DFT results

monoclinic KGdCu8Mg2Si4Te4Se12 (Pm, monoclinic) / DFT-r2SCAN / volume 24 Å³ per atom
hexagonal ZrMo3N6 (P63/mcm, hexagonal), (0001)-oriented surface / DFT-r2SCAN / work function 7.3 eV
hexagonal Cu2ZnS3 (P63/mmc, hexagonal) / r2SCAN+rVV10 / volume 17 Å³ per atom
hexagonal Hf6Ta3Sn4C6 (P63/mmc, hexagonal) / DFT-r2SCAN / calculated E_gap 0.0 eV
rhombohedral Ag7Cr4O16 (R-3m, rhombohedral) / DFT-r2SCAN / calculated E_gap 0.0 eV
monoclinic Ac16Ga8AsN23 (P2, monoclinic) / r2SCAN+rVV10 / rigidity modulus 52 GPa / elastic modulus 136 GPa
monoclinic GeMoSi2Te3O2F16 (C2, monoclinic) / r2SCAN+D4 / calculated minimum direct band gap 2.20 eV
InOBr (Pmmn), Mg on In's site / the study of a defect (r2SCAN+rVV10, against HSE06's band edges, with one trapped carrier's self-interaction removed) / E_form (mid-gap Fermi level, growth conditions favoring the defect) 1.57 eV
hexagonal La3Mg3Ni2Ga (P-62m, hexagonal) / DFT-PBEsol / E_f -0.3 eV per atom
cubic ScZrOs2 (Fm-3m, cubic) / DFT-r2SCAN / net magnetic moment μ 0.0 μB/atom
tetragonal Fe3Co (P4/mmm, tetragonal), H at an interstitial site / DFT-r2SCAN / E_b of one added H atom -0.26 eV / volume occupied by a single inserted H atom 3.4 Å^3 / change in total magnetic moment of the cell on adding one H atom 0.33 μB / loss of net moment upon insertion of a single hydrogen atom -0.33 μB
monoclinic Be8Se9 (Cm, monoclinic) / r2SCAN+rVV10 / net magnetic moment μ 0.0 μB/atom
tetragonal lead tungstate / DFT-r2SCAN / static dielectric constant 24; vs experimental value: static permittivity 21.4 (ceramic, microwave frequency)
Zr4W3Mo5 (P-6m2) / DFT-r2SCAN / volume 18 Å³ per atom
NaLa4Y22N26 (P4/mmm), no spin / DFT-r2SCAN / volume 16 Å³ per atom
orthorhombic PtAg2 (Immm, orthorhombic) / r2SCAN+rVV10 / rigidity modulus 47 GPa / elastic modulus 128 GPa